HSE06 run on ε-Fe₅Al₈, Ru atom occupying a Fe lattice site (13-fold site), 1 in 10 finished: DOS near EF (about ±0.4 eV) = 0.273 states/eV per atom, degree of spin polarisation around EF = -4.04 %, total spin moment ms of the cell = 19.25 μB, maximum site-projected spin moment = 2.791 μB
HSE06 run on Ca2MgGa3Al4 in P-4m2, neutral Mg-on-Ca antisite, 30-atom cell finished: DOS near EF (about ±0.4 eV) = 0.232 states/eV per atom
r2SCAN run on copper indium aluminum oxide (Cu₂InAlO₄) in Pmma, neutral Cu antisite on the In site, 32-atom cell, from the pure elements finished: ΔEf = 2.52 eV
r2SCAN+D3(BJ)-ATM+SOC run on lanthanum palladium gold arsenide (La₂Pd₃AuAs₄) in P-4m2, neutral Au antisite on the Pd site (4-fold site), 30-atom cell, from the pure elements (remark: doubtful: it includes the strain energy of another functional's geometry) finished: ΔEf = 0.78 eV
PBEsol run on full-Heusler TiMn₂Al, neutral Ti antisite on the Al site, 32-atom cell (remark: doubtful) finished: total spin moment ms of the cell = 22.51 μB
SevenNet-0 (machine-learned potential) run on tetragonal perovskite SrHfO₃, C atom occupying an O lattice site (6-fold site), 1 in 18 finished: substitutional energy = 7.87 eV
r2SCAN run on barium indium arsenide (Ba₃In₂As₄) in C2/m finished: length of lattice vector a = 15.09 angstrom, b lattice parameter = 4.480 angstrom, length of lattice vector c = 10.27 angstrom
r2SCAN run on copper cobalt arsenide (CuCoAs) in P4/nmm finished: DOS near EF (about ±0.4 eV) = 0.576 states/eV per atom, degree of spin polarisation around EF = 21.75 %, maximum site-projected spin moment = 0.600 μB